DFT results

[HSE06] In6Ga2PAs7 [Pm], neutral antisite As on the In sublattice (As_In) (site 4 of 6), simulation box of 32 atoms: calculated largest Eg near the Fermi energy = 0.411 eV, calculated E_LUMO − E_HOMO = 0.411 eV
[SevenNet-0 (machine-learned potential)] TiNiGe2 [Pmn21] (remark: doubtful: it relaxed to a cell whose proportions differ from the given one's by over 8%): mean atomic volume = 15 Å3/atom